the Pb(001)/OsB₂(110) (ruthenium diboride structure) interface was studied in r²SCAN+rVV10, where its metal–substrate work of adhesion Wa (not exceeding 2σ_metal) equals 1.05 J m⁻². the K(110)/HfSi(210) (FeB structure) interface was studied in r²SCAN+rVV10, where its metal–substrate work of adhesion Wa (not exceeding 2σ_metal) equals 0.31 J m⁻². Within r²SCAN+rVV10, the Cd(0001)/GaN(112̄0) (wurtzite structure) interface (remark: this method failed its lab check) is found to have a metal–substrate work of adhesion Wa (not exceeding 2σ_metal) of 1.01 J m⁻². Within r²SCAN+rVV10, Bi(0001) on TiSi2(001) (C54 structure) is found to have a metal–substrate work of adhesion Wa (not exceeding 2σ_metal) of 0.74 J m⁻².